Computed values

Within hybrid DFT (HSE06), NbW$_{2}$ (Fd$\bar{3}$m) is found to have a theoretical bandgap energy of 0.00 eV.
Within DFT (PBEsol), As$_{2}$Bi$_{3}$Ga$_{3}$In$_{2}$ (Imm2) is found to have a theoretical bandgap energy of 0.00 eV.